Simulation summary

(2×1) Si(001) with H termination everywhere else, band of the symmetric Si-H stretch of SiH3 bonded to Si (one mode per cell) at the reacting site after the step Si2H6(g) → SiH3* + SiH3* (at neighbouring atoms of two dimers in one row (bare Si and bare Ge)), computational cell 2.4 nm² in area by DFT-PBEsol (remark: not checked against measurements; the product may have lower forms; rough, from few k-points) => IR band intensity per simulation cell (sum over both field directions parallel to the surface) 45 km/mol